DFT results

We ran r²SCAN on InMg4Ba2Ge3 (space group P-4m2, #115) and found that its absorption of a small sphere in water (400 to 700 nm) is 11 μm²/μm³ and its absorption of a small sphere in water (700 to 1350 nm) is 8.4 μm²/μm³. We ran r²SCAN on Zn6PtIrBa2 (space group Fm-3m, #225) and found that its interband ε2 (0.5 eV) is 1.4, its interband ε2 (0.75 eV) is 5.7, its interband ε2 (1 eV) is 9.4, its interband ε2 (1.25 eV) is 5.3, its interband ε2 (1.5 eV) is 2.7 and its interband ε2 (2 eV) is 7.2. When SnPd4Ca2Si3 (space group P-4m2, #115) is calculated with r²SCAN, the absorption of a small sphere in water (400 to 700 nm) is 36 μm²/μm³ and the absorption of a small sphere in water (700 to 1350 nm) is 4.2 μm²/μm³. When the 193Ir Mössbauer spectrum of C15 Laves phase Ir2Ce is calculated with r²SCAN, the isomer shift against Ir metal (Ir) is 1.16 mm/s. We ran r²SCAN on PdAuSe4 (space group P2/m) and found that its bulk modulus is 36 GPa. When AgCu2MgO10Se2 (space group P1, #1) is calculated with r²SCAN, the elastic constant (C44) is 24.2 GPa, the elastic constant (C55) is 26.9 GPa, the elastic constant (C66) is 26.3 GPa, the elastic constant (C14) is -7.0 GPa, the elastic constant (C15) is 22.9 GPa and the elastic constant (C16) is 2.0 GPa. We ran r²SCAN on Al2GaPt9 (space group P4/mmm, #123) (remark: metallic, and in good metals electrons carry most of the heat) and found that its bulk over shear modulus is 2.61, its longitudinal sound speed is 4.59 km/s, its transverse sound speed is 2.31 km/s, its mean sound speed is 2.59 km/s, its Debye temperature is 314 K and its minimum lattice thermal conductivity is 0.85 W/(m K). We ran r²SCAN on FeMoB (space group Pnma, #62) and found that its states at the Fermi level per eV per atom of its element (Mo 4d) is 0.62, its states at the Fermi level per eV per atom of its element (Fe 3d) is 0.68 and its states at the Fermi level per eV per atom of its element (B 2p) is 0.13. When InZnY6 (space group I4/mmm, #139) is calculated with r²SCAN, the mean Bader charge (Zn) is -1.44 e and the mean Bader charge (In) is -1.98 e. We ran r²SCAN on Sr2O2H2BrCl (space group P3m1, #156) and found that its nearest neighbours (O–H) is 0.97 Å, its nearest neighbours (Sr–O) is 2.49 Å, its nearest neighbours (H–Cl) is 2.83 Å and its nearest neighbours (H–Br) is 2.91 Å. We ran r²SCAN on alpha-Zn3P2O8 (space group C2/c, #15) and found that its elastic constant (C46) is -8.9 GPa. When W2CuYO8 (space group P2/c, #13) is calculated with r²SCAN, the elastic constant (C46) is 13.5 GPa. We ran r2SCAN+rVV10 on CeCaLi2Cl8 (space group P-1, #2) and found that its calculated least direct gap is 1.42 eV. When Ru2CeSi2 (space group I4/mmm, #139) is calculated with r²SCAN, the states at the Fermi level per eV per atom of its element (Ce 5d) is 0.47, the states at the Fermi level per eV per atom of its element (Ce 4f) is 1.19, the states at the Fermi level per eV per atom of its element (Ru 4d) is 0.40 and the states at the Fermi level per eV per atom of its element (Si 3p) is 0.20. We ran r2SCAN+rVV10 on Au2RbCs3H6 (space group P-3m1, #164) and found that its electron mass (in the ab plane) is 1.9 m_e and its electron mass (along c) is 0.78 m_e. When ZnNi5Sc12 (space group Immm, #71) is calculated with r²SCAN, the energy of formation is -0.3 eV per atom.